DFT results

At the r²SCAN+rVV10 level, the barium cadmium chloride Ba2CdCl6 (P-62m) shows a largest coupling of a longitudinal thickness vibration of 2.8 %, a largest longitudinal piezoelectric strain coefficient of 13.0 pC/N, a largest longitudinal piezoelectric stress coefficient of 0.49 C/m², a largest longitudinal piezoelectric voltage coefficient of 98.4 mV m/N, a hydrostatic piezoelectric coefficient of 0.0 pC/N and a largest piezoelectric shear coefficient of 26.0 pC/N.

According to r2SCAN, NiAs-type NbS (P6_3/mmc) has a spin polarisation of the current, negative for the minority spin of 0.0 %, a lowest plasma frequency of any direction of 6.17 eV, a highest plasma frequency of any direction of 6.45 eV, a resistivity times mean free path of 7.9 10⁻¹⁶ Ω m², a product of resistivity and mean free path along the best axis of 7.6 10⁻¹⁶ Ω m² and a resistivity times mean free path, along the worst axis of 8.5 10⁻¹⁶ Ω m².

At the r²SCAN+rVV10, averaged at 300 K level, Hg3AsSe4Br (P6_3mc) shows a mean hole mass of 1.65 mₑ.

According to GW (G0W0@r²SCAN), NaSi2P3 (Cmc2_1) (start: r²SCAN) has a calculated band gap of 2.28 eV.